Calculated properties

Task: estimate the ωB97M(2) with measured sublimation enthalpies and rev-vdW-DF2's formation energy of the solid result for the reaction Al(CH3CH(CH2)CH3)3(g) + Co(EtCp)2(g) → CoAl(s) + 2 cyclo[C(CHCH3)CHCHCHCH](g) + CH3CH(CH3)CH3(g) + 2 CH3C(CH2)CH3(g) + 3/2 H2(g) (remark: the same calculation in ωB97M-V missed its lab check).
Answer: reaction enthalpy at 298 K 2.90 eV

Q: What does r²SCAN+rVV10//rev-vdW-DF2 give for the reaction HMe-amd* → Me-amd* + H* on Cu(111) (HMe-amd: N,N'-dimethylacetamidine, Me-amd: N,N'-dimethylacetamidinate) (remark: the same calculation in rev-vdW-DF2 missed its lab check)?
A: The activation barrier from the adsorbed reactant is 0.73 eV and the energy of the transition state relative to the gas-phase reactant is -0.52 eV.

Q: What does r²SCAN+rVV10 give for pseudomorphic W on bare MgO(100) (1 monolayer)?
A: The work function is 5.18 eV, the shortest distance from the first layer to substrate O is 2.15 Å, the Bader charge per atom of the first layer is -0.10 e, the magnitude of the top layer's Hirshfeld spin moment per atom is 0.00 μB and the top layer's d-band centre relative to the Fermi level is -0.05 eV.

Q: What does B3LYP-D4/C-PCM give for the intermediate in the aqueous oxidation of the Ge-Si bond of GeH-Si at a corner of a ten-atom cage cut from silicon and capped with H, as on a (111) face, with Si elsewhere (a cluster model of SiGe) by peracetic acid (3 further explicit waters, etchant at 1 mol/L, multistep oxidation; at this point: with the bond whole)?
A: The Ge-Si distance (bond to the leaving group) is 2.413 Å.

Q: What does r²SCAN+rVV10 give for aluminum-doped ZrO₂, antipolar orthorhombic phase (Pbca), 6.25% of cation sites doped, 1.56% of oxygen sites vacant as compensation (clamped to the polar phase's (111) plane at +1% biaxial strain, in its own lowest orientation, one quasi-random Zr30Al2O63 cell) (remark: not checked against measurements)?
A: The theoretical band gap (counting any defect levels) is 4.07 eV.

Task: estimate the harmonic transition-state theory on optB88-vdW//rev-vdW-DF2 result for CoCl* + H* -> Co* + HCl* on cobalt(0001) (remark: the same calculation in rev-vdW-DF2 missed its lab check on barriers; probably too high; no saddle, and the path may rise further).
Answer: log10 of the forward rate constant in s⁻¹ (200 °C, per site at unit coverages) -5.3, log10 of the forward rate constant in s⁻¹ (300 °C, per site at unit coverages) -1.7, log10 of the forward rate constant in s⁻¹ (400 °C, per site at unit coverages) 0.8 and log10 of the backward rate constant in s⁻¹ (300 °C, per site at unit coverages) 11.6

Q: What does transition-state theory with Eckart tunneling on ωB97M-V//ωB97X-D3(BJ) give for the bimolecular oxidative-addition reaction between W(CO)₅(g) and NH₃(g) producing WH(NH₂)(CO)₅(g) (remark: this method missed its lab check on rates; may be far slower at low pressure; the pair may be trapped as a complex)?
A: The log10 of the rate constant in cm³ molecule⁻¹ s⁻¹ (100 °C, high-pressure limit) is -23.9, the log10 of the rate constant in cm³ molecule⁻¹ s⁻¹ (200 °C, high-pressure limit) is -21.6, the log10 of the rate constant in cm³ molecule⁻¹ s⁻¹ (300 °C, high-pressure limit) is -20.0 and the log10 of the rate constant in cm³ molecule⁻¹ s⁻¹ (400 °C, high-pressure limit) is -18.9.

Q: What does harmonic transition-state theory on rev-vdW-DF2 give for the dissociation of adsorbed Rh(C₂H₅) into adsorbed Rh and adsorbed C₂H₅ on the mixed Al/Rh-terminated RhAl(110) surface (remark: this method missed its lab check on barriers)?
A: The log10 of the forward rate constant in s⁻¹ (200 °C) is 4.3, the log10 of the forward rate constant in s⁻¹ (300 °C) is 5.8, the log10 of the forward rate constant in s⁻¹ (400 °C) is 6.9 and the log10 of the backward rate constant in s⁻¹ (300 °C, per site at unit coverages) is 9.7.

Task: estimate the r²SCAN result for an O atom (bonded to 2 Ga and 1 Zn; 3.45 Å from the defect) at an O vacancy (charge 0; the missing O was bonded to 1 Ga and 2 Zn; nearest metals Ga at 1.5 Å, Zn at 1.6 Å, Zn at 2.0 Å, Ga at 3.1 Å and Zn at 3.6 Å) in amorphous GaZnO_x (Ga/Zn = 1/2) (remark: such values missed their lab check; a learned potential made the glass; the sign means little, as η is near 1).
Answer: quadrupole coupling C_Q of ¹⁷O 4.49 MHz and field-gradient asymmetry η 0.93

Q: What does DD-r²SCAN give for a W atom occupying a Si lattice site (W(Si)) in 3C-silicon carbide (F4̄3m, No. 216) (in its lowest form at each charge) (remark: not checked against measurements)?
A: The isotropic principal value of the elastic dipole (positive if it expands the crystal) (charge 0) is 11.9 eV.

Q: What does r²SCAN+rVV10 give for wurtzite AlN doped with In (25% of all cation sites), with the dopants restricted to alternating c-planes (stress-free, Al36In12N48 cell, lowest unconstrained path found for polarization reversal in 48 formula units)?
A: The volume per cation site (at the transition state) is 23.58 Å³, the c/a ratio (at the transition state) is 1.640 and the theoretical band gap (at the transition state) is 2.36 eV.

Task: estimate the HSE06 on r²SCAN geometries result for F-43m 3C-SiC with B impurities filling 3.12% of the Si sites (N_B = 1.5×10²¹ cm⁻³) (periodic array of neutral dopants, at the undoped r2SCAN lattice, no spin-orbit coupling) (remark: this method missed its lab check).
Answer: theoretical change in the band gap on doping (between the host-like band edges) -0.058 eV

Task: estimate the binary-encounter-Bethe (BEB) theory on Hartree-Fock orbitals with an ωB97M-V threshold result for gaseous SnMe3(NH2) (name: amidotrimethyltin) (remark: not checked against measurements).
Answer: total electron-impact ionization cross section at 10 eV 0.184 Å², total electron-impact ionization cross section at 12 eV 0.771 Å², total electron-impact ionization cross section at 15 eV 2.11 Å², total electron-impact ionization cross section at 20 eV 5.78 Å², total electron-impact ionization cross section at 30 eV 10.8 Å² and total electron-impact ionization cross section at 50 eV 14.8 Å²

Q: What does r²SCAN + transition-state theory give for hydrogen interstitial (H_i) in a-InGaZnO₄ quenched at a rate of 270 K/ps (168-atom sample no. 5) (remark: a learned potential made the glass; the activation energy is too high, to judge by measurements)?
A: The log10 of the defect's diffusivity in cm²/s (at 100 °C, Fermi level at the conduction band minimum, with trapping at charge -1) is -15.1, the log10 of the defect's diffusivity in cm²/s (at 200 °C, Fermi level at the conduction band minimum, with trapping at charge -1) is -12.3, the log10 of the defect's diffusivity in cm²/s (at 300 °C, Fermi level at the conduction band minimum, with trapping at charge -1) is -10.5 and the log10 of the defect's diffusivity in cm²/s (at 400 °C, Fermi level at the conduction band minimum, with trapping at charge -1) is -9.3.

Task: estimate the HSE06 on r²SCAN geometries result for an O atom (bonded to 1 In, 1 Ga and 2 Zn at 1.82 to 2.32 Å) in amorphous In-Ga-Zn-O (In:Ga:Zn = 1:3:2) (defect-free, quenched sample 4) (remark: such values missed their lab check; a learned potential made the glass; the sign means little, as η is near 1).
Answer: quadrupole coupling C_Q of ¹⁷O 3.22 MHz

Task: estimate the scalar-relativistic r²SCAN result for an isolated pair of neutral N and Co atoms (lowest electronic state found).
Answer: energy of the next electron configuration found above the lowest (0.5 Å apart) 0.37 eV, energy of the next electron configuration found above the lowest (0.6 Å apart) 0.35 eV, energy of the next electron configuration found above the lowest (0.7 Å apart) 0.28 eV, energy of the next electron configuration found above the lowest (0.8 Å apart) 0.17 eV, energy of the next electron configuration found above the lowest (0.9 Å apart) 0.08 eV and energy of the next electron configuration found above the lowest (1 Å apart) 0.02 eV

Q: What does DD-r²SCAN give for interstitial C (Cᵢ) in beta-gallium oxide (C2/m, No. 12) (net spin 0 μB at charge +2 and 1 μB at charge +1) (remark: one charge is never the lowest (negative U); from an extrapolated curve; such values missed their lab check)?
A: The relaxation energy (charge +1, from the geometry of charge +2) is 1.50 eV and the Huang Rhys factor (charge +1, from the geometry of charge +2) is 31.

Q: What does transition-state theory on rev-vdW-DF2//r²SCAN+rVV10 (no better than guessing on published processes) give for the initial uptake of SiHCl3 with no inhibitor on clean p(2×2)-reconstructed Ge(100) surface with asymmetric dimers compared with amorphous SiO₂ bearing 4.1 OH groups per nm² (precursor at 10 Pa) (remark: this method missed its lab check on sticking probabilities; first steps on ideal surfaces, not a film's selectivity; one patch of a glass that a learned potential made; the limits are for a further step that takes 1 s or no time; the slab has a lower form; this approach missed its lab check on selectivity)?
A: The lower limit of log10 of the uptake rate on bare Ge over that on SiO2 (400 °C) is 1.3, the lower limit of log10 of the uptake rate on bare Ge over that on SiO2 (500 °C) is -0.2, the lower limit of log10 of the uptake rate on bare Ge over that on SiO2 (600 °C) is -1.3, the upper limit of log10 of the uptake rate on bare Ge over that on SiO2 (400 °C) is 3.1, the upper limit of log10 of the uptake rate on bare Ge over that on SiO2 (500 °C) is 2.9 and the upper limit of log10 of the uptake rate on bare Ge over that on SiO2 (600 °C) is 2.8.

Q: What does r²SCAN-D4/SMD//B3LYP-D4 with 12 explicit outer waters give for the aqueous equilibrium [SnF4(OH)2]²⁻ + HF ⇌ [SnF5(OH)]²⁻ + H2O (remark: not checked against measurements, and ωB97M-V/SMD's mean absolute error on binding constants is 1.8 log units)?
A: The log10 of the equilibrium constant at 25 °C is 3.8.

Task: estimate the r²SCAN+rVV10 result for the reaction O-H* + SiHCl3 → O-SiHCl2* + HCl on amorphous Al2O3 with 7.2 OH per nm² (1.11 nm² cell) (remark: this method missed its lab check on barriers; includes a surface proton's move; one patch of a glass that a learned potential made; other bonds change too; the slab has a lower form).
Answer: activation barrier (from the adsorbed state) 0.12 eV

Task: estimate the ωB97X-D3(BJ) result for gaseous Rh(C4H6) (name: (butadiene)rhodium).
Answer: Hirshfeld charge on the Rh atom 0.24 e, Hirshfeld charge on the butadiene ligand -0.24 e, Hirshfeld spin population on the Rh atom 0.86 and Hirshfeld spin population on the butadiene ligand 0.14

Task: estimate the r²SCAN-D4//ωB97X-D3(BJ) result for the gas-phase electron–CHClI₂ collision process yielding the CClI₂⁺ fragment ion, a neutral H atom and 2 free electrons.
Answer: thermochemical threshold energy at 0 K 11.23 eV

Task: estimate the HSE06-D3(BJ)//r²SCAN+rVV10 result for the reaction In(CH3)3(g) → In(CH3)2* + CH3* (dissociative adsorption) at two bonded surface atoms (bare Si and bare Si) on otherwise H-terminated Si(110) (1.25 nm² cell) (remark: not checked against measurements).
Answer: adsorption energy before reaction (negative if bound) -0.90 eV and reaction energy (from the separated reactants to the product) -3.38 eV

Task: estimate the transition-state theory on optB88-vdW//r²SCAN+rVV10 result for the reaction N-H* + WCl5 → N-WCl4* + HCl at a full inhibitor layer of acetic acid (bound by AcOH + NH2* → C2H3O2* + NH3; 4.3 per nm²) on a-Si₃N₄ surface bearing 4.3 NH₂ groups and 4.3 NH groups per nm² (1.16 nm² cell, gas at 10 Pa) (remark: not checked against measurements; its edge-sharing tetrahedra may be unusually reactive; one patch of a glass that a learned potential made; the slab has a lower form; with estimated vibrations).
Answer: log10 of the rate constant of the reaction from the adsorbed state in s⁻¹ (400 °C) -0.8